Calculated properties

Calculations on C on O's site in monoclinic HfO2 (P21/c) with r2SCAN yield a metastable trap level E_t − E_v (5+/4+) of 0.58 eV, a metastable trap level E_t − E_v (3+/2+) of 2.12 eV, a metastable trap level E_t − E_v (2+/1+) of 1.99 eV, a metastable trap level E_t − E_v (1+/0) of 2.31 eV, a metastable trap level E_t − E_v (0/1-) of 1.99 eV and a metastable trap level E_t − E_v (1-/2-) of 2.26 eV.